Simulation summary

When the reaction O-SiH2(NHtBu)* + HCOOH → O-SiH2(O2CH)* + tBuNH2 (co-reactant's ligand exchange; following O-H* + SiH2(NHtBu)2 → O-SiH2(NHtBu)* + tBuNH2; the grafted Si is bonded to one O of the surface) on α-cristobalite SiO2(101) with 4.9 single silanols per nm² (1.63 nm² cell) is calculated with r2SCAN+rVV10 (remark: the saddle covers only a later part of the step; so low a frequency is only rough), the lower bound on the imaginary barrier frequency ω‡ is 76 cm⁻¹.